Computed values

1. MgNbF6 (C2/m): r²SCAN mean atoms-in-molecules (AIM) basin volume for Mg 4.5 Å3, mean atoms-in-molecules (AIM) basin volume for Nb 10.5 Å3, mean atoms-in-molecules (AIM) basin volume for F 15.9 Å3
2. monoclinic Sr3RhC4 (C2/m): r²SCAN avg. Bader charge (Sr) 1.42 e, avg. Bader charge (Rh) -0.66 e, avg. Bader charge (C) -0.90 e
3. Sr2Pd4AuGe3 (P-4m2): r²SCAN average volume per atom 20.2 Å^3/atom
4. monoclinic Sr2NbN3 (C2/c): HSE06 calculated electronic band gap 1.97 eV
5. tetragonal Ba4Fe2S4I5 (I4/m): r²SCAN+SOC MAE per unit volume 0.11 MJ/m³, magnetocrystalline anisotropy (MCA) 0.17 meV per magnetic atom
6. orthorhombic CaAu2Al (Pnma): r²SCAN hyperbolic spectral bandwidth Δ(ħω) 0.00 eV, average interband ε₂ between 800 and 2500 nm 41
7. monoclinic C4H14I6N2Pb (P21/c): r²SCAN+rVV10 calculated smallest valence-to-conduction band separation at the same k-point 2.50 eV, calculated energy gap including spin-orbit interaction 1.70 eV
8. FrAsBrF3 (C2/m): r²SCAN avg. Bader charge (Fr) 0.93 e, avg. Bader charge (As) 1.95 e, avg. Bader charge (Br) -0.71 e, avg. Bader charge (F) -0.73 e
9. monoclinic CuFe2Cl6 (Cc): r²SCAN+U+rVV10 effective mass of holes at 2° to the bc-plane normal 13 m₀, m_h* (∥ b) 13 m₀, hole effective mass m_h* at 2° from [001] 36 m₀
10. Tb4RhIn (F-43m): r²SCAN avg. Bader charge (Tb) 0.97 e, avg. Bader charge (Rh) -2.37 e, avg. Bader charge (In) -1.47 e
11. orthorhombic Y2Ir2Cu (Immm): r²SCAN closest Ir–Cu contact distance 2.60 Å, closest Y–Ir contact distance 2.86 Å
12. trigonal ThPa2O6 (P-3m1): HSE06 calculated electronic band gap 1.27 eV
13. monoclinic SrRhPb (C2/m): r²SCAN DOS(E_F) (with SOC) 0.45 per eV per atom
14. triclinic Sc2S3 (P-1): r²SCAN shifted to the HSE06 gap refractive index n for 589 nm light polarised almost normal to the a–b plane 2.79, 589 nm refractive index along an indicatrix axis inclined at 28° to a 2.84, principal refractive index at 589 nm (58° from b) 2.85
15. orthorhombic C2H2AgClN2S2 (P212121): r²SCAN+rVV10 electron effective mass along b 1.5 m₀, electron mass parallel to the a-axis 5.0 m₀
16. monoclinic CrNb2Te4 (C2/m): r²SCAN mean atoms-in-molecules (AIM) basin volume for Cr 13.1 Å3, mean atoms-in-molecules (AIM) basin volume for Nb 16.2 Å3, mean atoms-in-molecules (AIM) basin volume for Te 31.4 Å3